Calculated properties

compound & space group & case & theory & remark & result \\
\hline
TiPt2Zn2(001) & C2/m, #12 & 13.3 Å film & HSEsol & doubtful: it includes the strain energy of another functional's geometry & E_surf 1.5 J/m² \\
NiSe2O5 & C2/c & - & DFT-r2SCAN & - & a 7.919 Å; lattice parameter b 10.47 Å; length of lattice vector c 5.711 Å \\